With PBEsol+SOC, we obtain for PoCl2 [Fm-3m] a theoretical min. direct gap of 1.506 eV. Calculations on LaCuCdAs2 [P3m1] with vdW-DF2 (remark: doubtful: the gap is so narrow that the bands may be inverted) yield a direction-averaged hole mass mh (harmonic mean) of 0.111 m_0. Calculations on V5RhIn2 [P-4m2] with MACE-MPA-0 (machine-learned potential) yield an elastic stiffness c44 of 26.05 GPa, a Poisson's ratio (Hill) of 0.360, a longitudinal wave velocity of the polycrystalline aggregate of 4.778 km/s, a transverse wave speed cT in a polycrystalline solid of 2.237 km/s and a Debye temperature from elastic constants of 302.1 K. Calculations on Ba3SSe2 [Immm] with r²SCAN yield an enthalpy of formation of -2.4 eV per atom.